According to HSE, interstitial Ar in Cu2O (space group Pn-3m) (remark: this charge state isn't settled) has a nearest-neighbor Ar-Cu distance (charge state 0) of 2.44 angstrom.